DFT results

* Nb6IrRh (space group Pm-3, no. 200): vdW-DF2 (remark: doubtful: it includes the strain energy of another functional's geometry) energy of mixing ΔE_mix (reference states: Nb3Rh and Nb3Ir, both in space group Pm-3n) 0.391 meV/atom